{"compound": "cubic strontium cobaltite", "method": "r2SCAN meta-GGA", "modulus of rigidity (G) [GPa]": 74, "tensile modulus [GPa]": 192}